Calculations on RuCu2Al (space group F-43m) with HSEsol (remark: without LO-TO splitting) yield a highest phonon wavenumber at q = 0 (without LO–TO splitting) of 317 cm-1.